* the gas-phase dissociation Fe(cod) → Fe + cod, cod: 1,5-cyclooctadiene: r²SCAN-D4//ωB97X-D3(BJ) (remark: not checked against measurements) bond dissociation energy at 0 K 1.91 eV
* the gas-phase dissociation MoCl5(OSiMe3) → MoCl5 + OSiMe3: B2GP-PLYP-D3(BJ)//ωB97X-D3(BJ) (remark: not checked against measurements) bond dissociation energy at 0 K 3.03 eV
* gas-phase dissociation MgCp2(OH2) → MgCp2 + H2O: PBE0-D3(BJ)//ωB97X-D3(BJ) (remark: not checked against measurements) bond dissociation energy at 0 K 0.22 eV
* the gas-phase dissociation SiMe3(hfac) → SiMe3 + hfac, hfac: hexafluoroacetylacetonato: r²SCAN-D4//ωB97X-D3(BJ) (remark: not checked against measurements) bond dissociation energy at 0 K 4.35 eV